We ran PBE on a sheet of SnPtSe4 (+1.2% uniaxial strain in its plane, at right angles to a shortest lattice vector) and found that its electron affinity is 4.6 eV.
When InTe [R3m] is calculated with PBE+D3(BJ), the formation enthalpy is -0.3 eV/atom. In the lab, InTe (I4/mcm) shows a formation enthalpy of -17.2 kcal/mol, or -0.373 eV/atom (298 K).
When CGeSi₂ [R3m] is calculated with PBEsol, the cell parameter a is 3.395 Å, the unit-cell parameter c is 35.70 Å, the volumetric mass density is 3.937 g cm⁻³ and the average distance from each atom to its closest neighbor is 2.055 Å.
We ran PBEsol on TiW₃ [P2/m] and found that its DOS within ~0.2 eV of EF is 0.917 states/eV per atom and its ⟨vF⟩ is 3.954 10⁵ m/s.
We ran PET-MAD-S 1.6+D3(BJ) (machine-learned potential) on Al₂CdGeO₆ [R3] (+0.75% shear strain between [1-100] and [11-20]) and found that its energy difference ΔE with respect to the unstrained lattice is 0.204 meV atom⁻¹ and its shear stress is 0.908 GPa.
We ran MS2 on GePb [F4̄3m] (on the lattice of SnGe) and found that its DOS within ~0.2 eV of EF is 0.116 states/eV per atom.
We ran PBE on BaO₆PbSnTi [P4₂/mmc] (-1.6% uniaxial strain along [001]) and found that its energy difference ΔE with respect to the unstrained lattice is 2.489 meV atom⁻¹ and its axial stress under uniaxial loading (tensile positive) is -3.581 GPa.
When SeSnTe [P3̄m1] is calculated with LDA, the formation enthalpy is -0.1 eV/atom.
When defect chalcopyrite cadmium gallium selenide [I4̄] (-2% biaxial strain in the (001) plane) is calculated with HSE06@PBE, the computed E_gap is 2.3 eV. Measurements on unstrained CdGa2Se4 (defect chalcopyrite, I-4) find a band gap of 2.43 eV (298 K).
We ran PBE+D3(BJ) on PtS₄Sn [P3̄m1] (+1.5% biaxial strain in the (0001) plane) and found that its lattice strain perpendicular to the (0001) planes is -2.361 %.
When α-silicon nitride [P31c] (+1.6% uniaxial strain along [11-20]) is calculated with PBE, the energy difference ΔE with respect to the unstrained lattice is 2.487 meV atom⁻¹ and the axial stress under uniaxial loading (tensile positive) is 5.098 GPa.
We ran PBE on AuCuNi₄Sn₂ [R3̄m] and found that its volumetric mass density is 10.70 g cm⁻³, its average distance from each atom to its closest neighbor is 2.576 Å, its cell parameter a is 4.303 Å, its unit-cell parameter c is 21.27 Å and its average Au-site bond length (14 nearest neighbors) is 2.851 Å.
When IrPtW₂ [Pmm2] is calculated with PW91, the DOS within ~0.2 eV of EF is 0.498 states/eV per atom and the ⟨vF⟩ is 5.194 10⁵ m/s.
We ran LDA on Nb3AlC2 [P63/mmc] and found that its DOS within ~0.4 eV of EF is 0.303 states/eV per atom.
When 2H-silicon carbide [P6₃mc] (+1.5% biaxial strain in the (0001) plane, other dimensions held) is calculated with PET-OMat-S (machine-learned potential), the minimum optical phonon frequency ω_min at the Γ point (imaginary modes negative) is 257.9 cm⁻¹.
We ran PBE on InNa [Pm3̄m] (remark: doubtful) and found that its relative energy vs. the C2/m polymorph is 17.76 meV atom⁻¹.